r²SCAN gives Ga2O3 [#12] (β-Ga₂O₃ prototype, setting b < c < a, β = 104°, shear in the (001)[010] slip system, other σij = 0) a smallest gallium–oxygen separation at maximum stress between atoms that were neighbours at zero strain of 1.84 Å and a longest Ga-O distance at maximum stress among pairs that are neighbours in the undeformed lattice of 2.27 Å.